DFT results

Task: estimate the r²SCAN+rVV10 result for CaNiSb (space group F-43m, cubic).
Answer: V/N 21.5 Å^3/atom